Computed values

[hybrid DFT (HSE06)] monoclinic hafnium dioxide in P21/c, carbon–hydrogen complex (C_O–H_i), 3-coordinate O site, mean O–Hf bond length 2.08 Å, spin-only moments 0 μB (charge +3) and 1 μB (charge +2), charge +2 in a higher-lying local minimum (remark: it has rearranged away from the named sites; one charge is never the lowest (negative U); the host also self-traps holes; such energies were too low in their lab check): classical (Franck-Condon) emission energy for radiative hole capture at charge +2 = 3.39 eV